Calculated properties

Y$_{2}$Mg$_{3}$In$_{4}$ (space group #64) | r²SCAN | nearest neighbours (Mg–In): 2.81 Å | nearest neighbours (Y–In): 3.31 Å
Zr$_{2}$Co$_{3}$Ru (space group #166) | r²SCAN | nearest neighbours (Co–Co): 2.46 Å | nearest neighbours (Co–Ru): 2.53 Å | nearest neighbours (Zr–Ru): 2.89 Å
C$_{3}$H$_{4}$BrN$_{3}$O$_{3}$Pb (space group #33) | r2SCAN+rVV10 | nearest neighbours (O–H): 0.97 Å | nearest neighbours (N–H): 1.03 Å | nearest neighbours (C–H): 1.08 Å | nearest neighbours (C–O): 1.25 Å | nearest neighbours (C–N): 1.32 Å | nearest neighbours (H–Br): 2.58 Å
Ce3VO6 (space group R-3) | r2SCAN+U | nearest neighbours (V–O): 2.10 Å | nearest neighbours (Ce–O): 2.32 Å
Na3Ca2PaO6 (space group C2/m) | r²SCAN | nearest neighbours (Pa–O): 2.18 Å | nearest neighbours (Ca–O): 2.36 Å | nearest neighbours (Na–O): 2.46 Å
AgPuO$_{3}$ (space group #62) | r²SCAN | nearest neighbours (Pu–O): 2.07 Å | nearest neighbours (Ag–O): 2.26 Å
Y$_{2}$Sc$_{2}$Sn$_{2}$C (space group #139) | r²SCAN | nearest neighbours (Sc–C): 2.26 Å | nearest neighbours (Y–C): 2.50 Å | nearest neighbours (Sc–Sn): 3.11 Å
Rb$_{2}$BiCu$_{3}$F$_{12}$ (space group #166) | r²SCAN | nearest neighbours (Cu–F): 1.90 Å | nearest neighbours (Bi–F): 2.35 Å | nearest neighbours (Rb–F): 2.80 Å